Computed values

DFT (r2SCAN) run on SrNiPdAs2 [I-4m2] finished: absorption cross section per unit volume of a small sphere in water from 400 to 700 nm = 25 μm²/μm³, absorption cross section per unit volume of a small sphere in water from 700 to 1350 nm = 8.0 μm²/μm³
DFT (r2SCAN) run on Ca4PdIn3 [P4/mmm] finished: absorption cross section per unit volume of a small sphere in water from 400 to 700 nm = 31 μm²/μm³, absorption cross section per unit volume of a small sphere in water from 700 to 1350 nm = 5.6 μm²/μm³
DFT (r2SCAN) run on FeNi [C2/m] finished: absorption cross section per unit volume of a small sphere in water from 400 to 700 nm = 14 μm²/μm³, absorption cross section per unit volume of a small sphere in water from 700 to 1350 nm = 4.5 μm²/μm³
DFT (r2SCAN) run on YRh2Ga5 [Immm] finished: absorption cross section per unit volume of a small sphere in water from 400 to 700 nm = 16 μm²/μm³, absorption cross section per unit volume of a small sphere in water from 700 to 1350 nm = 5.6 μm²/μm³
DFT (r2SCAN) run on BaMgAgSn2 [I-4m2] finished: absorption cross section per unit volume of a small sphere in water from 400 to 700 nm = 15 μm²/μm³, absorption cross section per unit volume of a small sphere in water from 700 to 1350 nm = 7.8 μm²/μm³
DFT (r2SCAN) run on CoNiRh4Ga2 [P4/mmm] finished: absorption cross section per unit volume of a small sphere in water from 400 to 700 nm = 11 μm²/μm³, absorption cross section per unit volume of a small sphere in water from 700 to 1350 nm = 3.4 μm²/μm³
DFT (r2SCAN) run on Mg2RhAg [P4/mmm] finished: absorption cross section per unit volume of a small sphere in water from 400 to 700 nm = 22 μm²/μm³, absorption cross section per unit volume of a small sphere in water from 700 to 1350 nm = 4.2 μm²/μm³
DFT (r2SCAN) run on BaMg2AuIn [I4mm] finished: absorption cross section per unit volume of a small sphere in water from 400 to 700 nm = 28 μm²/μm³, absorption cross section per unit volume of a small sphere in water from 700 to 1350 nm = 6.2 μm²/μm³
r2SCAN+rVV10 run on BaPtBi2 [Cmmm] finished: absorption cross section per unit volume of a small sphere in water from 400 to 700 nm = 17 μm²/μm³, absorption cross section per unit volume of a small sphere in water from 700 to 1350 nm = 6.0 μm²/μm³
DFT (r2SCAN) run on Mg2Pt3Al9 [Cmcm] finished: absorption cross section per unit volume of a small sphere in water from 400 to 700 nm = 10 μm²/μm³, absorption cross section per unit volume of a small sphere in water from 700 to 1350 nm = 3.5 μm²/μm³
DFT (r2SCAN) run on LaYPd4Al2 [P-6m2] finished: absorption cross section per unit volume of a small sphere in water from 400 to 700 nm = 26 μm²/μm³, absorption cross section per unit volume of a small sphere in water from 700 to 1350 nm = 4.9 μm²/μm³
DFT (r2SCAN) run on La3Mg3Ir2Au [P-62m] finished: absorption cross section per unit volume of a small sphere in water from 400 to 700 nm = 17 μm²/μm³, absorption cross section per unit volume of a small sphere in water from 700 to 1350 nm = 5.3 μm²/μm³
r2SCAN+rVV10 run on Y3InSe2 [Immm] finished: absorption cross section per unit volume of a small sphere in water from 400 to 700 nm = 22 μm²/μm³, absorption cross section per unit volume of a small sphere in water from 700 to 1350 nm = 7.6 μm²/μm³
DFT (r2SCAN) run on YPdAs [P63mc] finished: absorption cross section per unit volume of a small sphere in water from 400 to 700 nm = 13 μm²/μm³, absorption cross section per unit volume of a small sphere in water from 700 to 1350 nm = 1.1 μm²/μm³
r2SCAN+rVV10 run on BaSnAs2 [I4/mcm] finished: absorption cross section per unit volume of a small sphere in water from 400 to 700 nm = 6.4 μm²/μm³, absorption cross section per unit volume of a small sphere in water from 700 to 1350 nm = 0.41 μm²/μm³
DFT (r2SCAN) run on CaMg6In6 [Immm] finished: absorption cross section per unit volume of a small sphere in water from 400 to 700 nm = 8.5 μm²/μm³, absorption cross section per unit volume of a small sphere in water from 700 to 1350 nm = 2.7 μm²/μm³
DFT (r2SCAN) run on Ag5In2Ga2 [C2/m] finished: absorption cross section per unit volume of a small sphere in water from 400 to 700 nm = 10 μm²/μm³, absorption cross section per unit volume of a small sphere in water from 700 to 1350 nm = 3.1 μm²/μm³
DFT (r2SCAN) run on SrHf3As4 [P63/mmc] finished: absorption cross section per unit volume of a small sphere in water from 400 to 700 nm = 13 μm²/μm³, absorption cross section per unit volume of a small sphere in water from 700 to 1350 nm = 11 μm²/μm³
DFT (r2SCAN) run on Ta2V3Mo3 [Immm] finished: absorption cross section per unit volume of a small sphere in water from 400 to 700 nm = 11 μm²/μm³, absorption cross section per unit volume of a small sphere in water from 700 to 1350 nm = 4.0 μm²/μm³
DFT (r2SCAN) run on YCuAgAl [F-43m] finished: absorption cross section per unit volume of a small sphere in water from 400 to 700 nm = 18 μm²/μm³, absorption cross section per unit volume of a small sphere in water from 700 to 1350 nm = 6.6 μm²/μm³
DFT (r2SCAN) run on YScIn2 [Fm-3m] finished: absorption cross section per unit volume of a small sphere in water from 400 to 700 nm = 14 μm²/μm³, absorption cross section per unit volume of a small sphere in water from 700 to 1350 nm = 4.2 μm²/μm³
DFT (r2SCAN) run on Hf2Pd3Cu [P4mm] finished: absorption cross section per unit volume of a small sphere in water from 400 to 700 nm = 11 μm²/μm³, absorption cross section per unit volume of a small sphere in water from 700 to 1350 nm = 10 μm²/μm³
DFT (r2SCAN) run on Mg7Zn2 [P-3m1] finished: absorption cross section per unit volume of a small sphere in water from 400 to 700 nm = 5.3 μm²/μm³, absorption cross section per unit volume of a small sphere in water from 700 to 1350 nm = 1.3 μm²/μm³
DFT (r2SCAN) run on YPS [P4/nmm] finished: absorption cross section per unit volume of a small sphere in water from 400 to 700 nm = 23 μm²/μm³, absorption cross section per unit volume of a small sphere in water from 700 to 1350 nm = 5.4 μm²/μm³
DFT (r2SCAN) run on Ir4PtGa5 [P4/mmm] finished: absorption cross section per unit volume of a small sphere in water from 400 to 700 nm = 18 μm²/μm³, absorption cross section per unit volume of a small sphere in water from 700 to 1350 nm = 6.2 μm²/μm³
DFT (r2SCAN) run on YAg4Si2 [Cmmm] finished: absorption cross section per unit volume of a small sphere in water from 400 to 700 nm = 22 μm²/μm³, absorption cross section per unit volume of a small sphere in water from 700 to 1350 nm = 5.7 μm²/μm³
DFT (r2SCAN) run on Pa2CoC2 [I4/mmm] finished: absorption cross section per unit volume of a small sphere in water from 400 to 700 nm = 11 μm²/μm³, absorption cross section per unit volume of a small sphere in water from 700 to 1350 nm = 4.8 μm²/μm³
DFT (r2SCAN) run on CaAg8Zn4 [I4/mmm] finished: absorption cross section per unit volume of a small sphere in water from 400 to 700 nm = 19 μm²/μm³, absorption cross section per unit volume of a small sphere in water from 700 to 1350 nm = 2.4 μm²/μm³
DFT (r2SCAN) run on Hf2ZnIn [P4/mmm] finished: absorption cross section per unit volume of a small sphere in water from 400 to 700 nm = 15 μm²/μm³, absorption cross section per unit volume of a small sphere in water from 700 to 1350 nm = 6.1 μm²/μm³
DFT (r2SCAN) run on Ti5C4O [C2/m] finished: absorption cross section per unit volume of a small sphere in water from 400 to 700 nm = 11 μm²/μm³, absorption cross section per unit volume of a small sphere in water from 700 to 1350 nm = 10 μm²/μm³
DFT (r2SCAN) run on La2In3Si [Pmm2] finished: absorption cross section per unit volume of a small sphere in water from 400 to 700 nm = 16 μm²/μm³, absorption cross section per unit volume of a small sphere in water from 700 to 1350 nm = 4.5 μm²/μm³
DFT (r2SCAN) run on CaRh4In [F-43m] finished: absorption cross section per unit volume of a small sphere in water from 400 to 700 nm = 15 μm²/μm³, absorption cross section per unit volume of a small sphere in water from 700 to 1350 nm = 3.4 μm²/μm³